DFT results

Ag1 La1 S3 Sr1 (C2/m) by DFT-PBEsol => conduction-band effective mass 0.45 m0
Ca1 Mg1 O8 W2 (I-4) by TASK => conduction-band effective mass 2.99 m0